Calculated properties

formula  space group  case  functional  result
monoclinic HgCd₂Te₃  Cc, monoclinic  Nᵢ  r2SCAN+rVV10, against HSE06's band edges  depth of the donor charge transition level from the CBM 1.00 eV; depth of the deepest CTL from the closest band edge 0.01 eV
chalcopyrite CuBSe₂  -  vanadium-for-B substitution  r2SCAN, against HSE06's band edges  depth of the donor charge transition level from the CBM 2.05 eV; acceptor charge transition level referenced to the VBM 1.75 eV; depth of the deepest CTL from the closest band edge 0.64 eV